Computed values

HfVS4 (P2/m) by r2SCAN+rVV10 -> exfoliation energy excluding the vdW contribution 4.6 meV Å⁻²